First-principles data

| formula | symmetry | functional | interband ε2 (3 eV) | interband ε2 (5 eV) |
|---|---|---|---|---|
| Sr₂Pt₄Ge₃P | P4̄m2 | r2SCAN meta-GGA | 6.8 | 6.3 |
| Ca₅Mg | Cmmm | r2SCAN meta-GGA | 1.7 | 2.9 |